r2SCAN gives Ni7Pt3 in Pmm2 a ΔEf of -0.03 eV atom⁻¹. In the lab, Pt0.3Ni0.7 (alloy, Fm-3m) shows a formation enthalpy of -7.811 kJ/mol (298 K, solid solution, from solid Pt and Ni).

r2SCAN predicts that Ru2ZnAl3 in P4/mmm, no. 123 has a ΔEf of -0.59 eV atom⁻¹.